DFT results

W3MoSe8 (P-6m2), at 600 K
functional: r²SCAN+rVV10
median velocity of phonons carrying heat along the worst-conducting direction: 1.3 km/s
median relaxation time τ of the heat carriers in the most thermally resistive direction: 110 ps

Mo9Se11 (P6_3/m, No. 176), at 600 K
functional: r2SCAN meta-GGA
median phonon group velocity (heat-carrying modes, κ_max direction): 1.8 km/s
median τ of heat-carrying phonons along the κ_max direction: 13 ps

Mg2In2Te5 (P-3m1, No. 164), at 300 K
functional: r²SCAN+rVV10
median phonon group velocity (heat-carrying modes, κ_max direction): 1.3 km/s
median τ of heat-carrying phonons along the κ_max direction: 11 ps

La5O2NS4 (C2/m), at 600 K
functional: r2SCAN meta-GGA
median velocity of phonons carrying heat along the worst-conducting direction: 1.9 km/s
median relaxation time τ of the heat carriers in the most thermally resistive direction: 9.0 ps

BaPdRhO6 (P312, No. 149), at 600 K
functional: r2SCAN meta-GGA
median phonon group velocity (heat-carrying modes, κ_max direction): 2.1 km/s
median τ of heat-carrying phonons along the κ_max direction: 2.1 ps

AuGaSe2 (P4_2/m, No. 84), at 300 K
functional: r²SCAN+rVV10
median phonon group velocity (heat-carrying modes, κ_max direction): 1.7 km/s
median τ of heat-carrying phonons along the κ_max direction: 19 ps

NaScS2 (R-3m), at 300 K
functional: r2SCAN meta-GGA
median velocity of phonons carrying heat along the worst-conducting direction: 1.9 km/s
median relaxation time τ of the heat carriers in the most thermally resistive direction: 5.6 ps

MgAs2O6 (P-31m), at 600 K
functional: r2SCAN meta-GGA
median velocity of phonons carrying heat along the worst-conducting direction: 2.5 km/s
median relaxation time τ of the heat carriers in the most thermally resistive direction: 5.0 ps

CaMnTeO6 (P312), at 300 K
functional: r²SCAN+U
median velocity of phonons carrying heat along the worst-conducting direction: 1.8 km/s
median relaxation time τ of the heat carriers in the most thermally resistive direction: 14 ps

suredaite (PbSnS3), at 300 K
functional: r²SCAN+rVV10
median velocity of phonons carrying heat along the worst-conducting direction: 1.2 km/s
median relaxation time τ of the heat carriers in the most thermally resistive direction: 29 ps

ScI3 (R-3, No. 148), at 600 K
functional: r²SCAN+rVV10
median velocity of phonons carrying heat along the worst-conducting direction: 1.0 km/s
median relaxation time τ of the heat carriers in the most thermally resistive direction: 7.4 ps

GeAsS (Pnna, No. 52), at 600 K
functional: r²SCAN+rVV10
median phonon group velocity (heat-carrying modes, κ_max direction): 2.0 km/s
median τ of heat-carrying phonons along the κ_max direction: 14 ps

KTbS2 (R-3m, No. 166), at 300 K
functional: r²SCAN+rVV10
median velocity of phonons carrying heat along the worst-conducting direction: 1.7 km/s
median relaxation time τ of the heat carriers in the most thermally resistive direction: 31 ps

Gd3WO6Cl3 (P63/m), at 300 K
functional: r2SCAN meta-GGA
median velocity of phonons carrying heat along the worst-conducting direction: 1.7 km/s
median relaxation time τ of the heat carriers in the most thermally resistive direction: 9.3 ps

MnGaAlO4 (Cmcm, No. 63), at 600 K
functional: r²SCAN+U
median velocity of phonons carrying heat along the worst-conducting direction: 2.5 km/s
median relaxation time τ of the heat carriers in the most thermally resistive direction: 5.3 ps

CaMnSbO6 (P-31c, No. 163), at 300 K
functional: r²SCAN+U
median phonon group velocity (heat-carrying modes, κ_max direction): 2.5 km/s
median τ of heat-carrying phonons along the κ_max direction: 7.6 ps

Sb2S3 (C2/m, No. 12), at 300 K
functional: r²SCAN+rVV10
median velocity of phonons carrying heat along the worst-conducting direction: 0.99 km/s
median relaxation time τ of the heat carriers in the most thermally resistive direction: 22 ps

K2B2Se7 (C2/c, No. 15), at 300 K
functional: r²SCAN+rVV10
median velocity of phonons carrying heat along the worst-conducting direction: 1.0 km/s
median relaxation time τ of the heat carriers in the most thermally resistive direction: 16 ps

In3AsS3 (Cm, No. 8), at 600 K
functional: r²SCAN+rVV10
median phonon group velocity (heat-carrying modes, κ_max direction): 1.4 km/s
median τ of heat-carrying phonons along the κ_max direction: 5.6 ps

Ca2Al2Se5 (P-3m1), at 300 K
functional: r²SCAN+rVV10
median velocity of phonons carrying heat along the worst-conducting direction: 1.4 km/s
median relaxation time τ of the heat carriers in the most thermally resistive direction: 69 ps

AgTiTeO6 (C2/c), at 300 K
functional: r2SCAN meta-GGA
median phonon group velocity (heat-carrying modes, κ_max direction): 2.1 km/s
median τ of heat-carrying phonons along the κ_max direction: 13 ps

melanothallite (Cu2OCl2), at 600 K
functional: r2SCAN meta-GGA
median velocity of phonons carrying heat along the worst-conducting direction: 1.3 km/s
median relaxation time τ of the heat carriers in the most thermally resistive direction: 3.6 ps

carlfriesite (CaTe3O8), at 300 K
functional: r2SCAN meta-GGA
median velocity of phonons carrying heat along the worst-conducting direction: 1.6 km/s
median relaxation time τ of the heat carriers in the most thermally resistive direction: 12 ps

SrRuO3 (C2/m, No. 12), at 300 K
functional: r2SCAN meta-GGA
median velocity of phonons carrying heat along the worst-conducting direction: 2.4 km/s
median relaxation time τ of the heat carriers in the most thermally resistive direction: 21 ps

Cs2Cr2USe6 (C2/m, No. 12), at 600 K
functional: r²SCAN+rVV10
median velocity of phonons carrying heat along the worst-conducting direction: 1.2 km/s
median relaxation time τ of the heat carriers in the most thermally resistive direction: 6.3 ps

LiAg3Ir2O6 (C2/m), at 300 K
functional: r2SCAN meta-GGA
median phonon group velocity (heat-carrying modes, κ_max direction): 2.1 km/s
median τ of heat-carrying phonons along the κ_max direction: 9.8 ps

MoO3-II, at 300 K
functional: r²SCAN+rVV10
median velocity of phonons carrying heat along the worst-conducting direction: 1.9 km/s
median relaxation time τ of the heat carriers in the most thermally resistive direction: 16 ps

BaGa2Se2S2 (Cccm, No. 66), at 300 K
functional: r²SCAN+rVV10
median phonon group velocity (heat-carrying modes, κ_max direction): 1.7 km/s
median τ of heat-carrying phonons along the κ_max direction: 9.0 ps

BaGa2Se4 (I422), at 300 K
functional: r²SCAN+rVV10
median phonon group velocity (heat-carrying modes, κ_max direction): 1.7 km/s
median τ of heat-carrying phonons along the κ_max direction: 11 ps

ordered Ge0.5Si0.5O2 (P3_121, No. 152), at 600 K
functional: r2SCAN meta-GGA
median phonon group velocity (heat-carrying modes, κ_max direction): 2.7 km/s
median τ of heat-carrying phonons along the κ_max direction: 6.3 ps

TiOF2 (C222_1, No. 20), at 600 K
functional: r²SCAN+rVV10
median velocity of phonons carrying heat along the worst-conducting direction: 2.0 km/s
median relaxation time τ of the heat carriers in the most thermally resistive direction: 4.5 ps

SrYAgTe3 (P21/m), at 300 K
functional: r²SCAN+rVV10
median velocity of phonons carrying heat along the worst-conducting direction: 1.3 km/s
median relaxation time τ of the heat carriers in the most thermally resistive direction: 24 ps